formula & symmetry & system & method & remark & result \\
\hline
ZrTiSn & - & (001)-oriented film, thickness ≈ 8 Å, indices referred to the ordered cell, Pb substituted for the outermost Sn & WC & - & density of electronic states g(E) within roughly 0.2 eV on either side of the Fermi level 1.474 states/eV per atom \\
(1 1 0) tetragonal V₃Ru₂ surface & P4/mmm, no. 123 & thickness t = 8.4 Å & vdW-DF3-opt1 & - & density of electronic states g(E) within roughly 0.2 eV on either side of the Fermi level 1.125 states/eV per atom \\
Fe2ZrSi2 & I4/mmm & (100) surface, 3.8 Å film & optB88-vdW & - & density of electronic states g(E) within roughly 0.2 eV on either side of the Fermi level 0.871 states/eV per atom; electron spin polarization in an energy window around E_F -19.39 %; largest local magnetic moment (spin contribution) 1.466 Bohr magnetons \\
(10-10) trigonal Mg₃RhAg₂ surface & P-3m1, no. 164 & thickness t = 11.8 Å & GGA-PBEsol & - & density of electronic states g(E) within roughly 0.2 eV on either side of the Fermi level 0.390 states/eV per atom \\
SrIrNiSb2 & P4/nmm & (100) surface, 9.1 Å film & HISS & - & density of electronic states g(E) within roughly 0.2 eV on either side of the Fermi level 0.490 states/eV per atom \\
(0 1 0) monoclinic Pd₅Se surface & C2/m, no. 12 & thickness t = 10.8 Å & r²SCAN & - & density of electronic states g(E) within roughly 0.2 eV on either side of the Fermi level 0.843 states/eV per atom \\
(1 1 0) tetragonal TiHfCN surface & P4/mmm, no. 123 & thickness t = 6.6 Å & GGA-PBEsol & - & density of electronic states g(E) within roughly 0.2 eV on either side of the Fermi level 0.303 states/eV per atom \\
HfO₂ & - & (110)-oriented film, ca. 11 Å thick, outermost oxygen exchanged for selenium & r²SCAN & doubtful & density of electronic states g(E) within roughly 0.2 eV on either side of the Fermi level 0.263 states/eV per atom \\